DFT results

According to LDA, Ta6GeSi2 (P-62m, hexagonal) has a DOS near EF (about ±0.2 eV) of 0.845 states/eV per atom. According to r2SCAN+SOC, the Nb-Zn-In compound Nb3Zn2In (P4/mmm, tetragonal) has a DOS near EF (about ±0.2 eV) of 0.463 states/eV per atom. At the PBEsol level, Al2AsSb (R-3m, rhombohedral) shows a DOS near EF (about ±0.2 eV) of 0.376 states/eV per atom, a mean Fermi velocity ⟨vF⟩ of 8.511 10⁵ m/s, a modulus of rigidity (Hill average) of 35.70 GPa, a modulus of elasticity (Hill average) of 92.80 GPa, an elastic constant C11 of 122.4 GPa and an elastic constant C12 of 53.08 GPa. According to PBEsol, lanthanum gold antimonide (LaAu4Sb) (F-43m, cubic) (remark: doubtful: the average over energy may be far from the value at the Fermi level itself, and can even change the other way) has a DOS near EF (about ±0.2 eV) of 0.293 states/eV per atom. At the HSE06 level, the Ir-Al compound Ir7Al (Fm-3m, cubic) shows a DOS near EF (about ±0.2 eV) of 0.709 states/eV per atom. According to HSE06, the Zr-Ag-Ga compound Zr6AgGa (Pm-3, cubic) has a DOS near EF (about ±0.2 eV) of 0.836 states/eV per atom. According to HSE12, the Mg-Sc-Au compound MgScAu2 (Fm-3m, cubic) has a DOS near EF (about ±0.2 eV) of 0.395 states/eV per atom and a mean Fermi velocity ⟨vF⟩ of 9.380 10⁵ m/s. According to optB88-vdW, tungsten (W) (Pm-3n, cubic) ([110] axis strained uniaxially by -0.5%) has a DOS near EF (about ±0.2 eV) of 0.318 states/eV per atom.